Simulation summary

formula	space group	theory	remark	theoretical band gap [eV]
monoclinic Cs3Ba2USe6	C2/m	hybrid DFT (HSE06)	-	2.25
orthorhombic Zr5Fe6Al	Immm	DFT (r2SCAN)	-	0.00
K2HfSe3	Cmcm	r²SCAN+rVV10	-	1.69
monoclinic C6H3N3O9	P21	hybrid DFT (HSE06)	-	3.32
triclinic C19H13BrOS	P-1	r²SCAN+rVV10	-	2.56
alpha-hydrogen iodate	-	GW (G₀W₀@r²SCAN)	-	5.20
orthorhombic TaPtTe5	Cmcm	hybrid DFT (HSE06)	-	0.00
trigonal BaMgNiF6	P-31c	hybrid DFT (HSE06)	-	6.57
triclinic Li2AgUCl8	P-1	hybrid DFT (HSE06)	-	2.14
orthorhombic Rb2CeF6	Immm	DFT (r2SCAN)	-	2.90
monoclinic NpO3F2	C2/m	r²SCAN+rVV10	-	0.90
monoclinic Tb5DyN6	C2/m	hybrid DFT (HSE06)	4f levels left out	0.80
rhombohedral K4TlY3O8	R-3m	hybrid DFT (HSE06)	-	3.01
rhombohedral Cs2NpNb3O12	R-3m	hybrid DFT (HSE06)	-	2.55
tetragonal ordered Rb0.5K0.5EuAs	P4mm	hybrid DFT (HSE06)	-	1.25
orthorhombic Ba3Bi4	Cmcm	r²SCAN+rVV10	-	0.00
monoclinic C5H9N3O2	P21/c	hybrid DFT (HSE06)	-	5.65
ZrTiTe3	Cmc21	hybrid DFT (HSE06)	-	0.12
CsCl-type AuCd	-	DFT (r2SCAN)	-	0.00
tetragonal CdSnBi2	I-42d	hybrid DFT (HSE06)	-	0.00
Ca2RhIr3Sn4	P-4m2	hybrid DFT (HSE06)	-	0.00
cubic ordered K0.25Li0.75CaCl3	Im-3	hybrid DFT (HSE06)	-	6.79
trigonal ordered Rb0.5K0.5SnAs	P3m1	hybrid DFT (HSE06)	-	0.84
tetragonal Y2TiFeSi2	P-4m2	hybrid DFT (HSE06)	-	0.00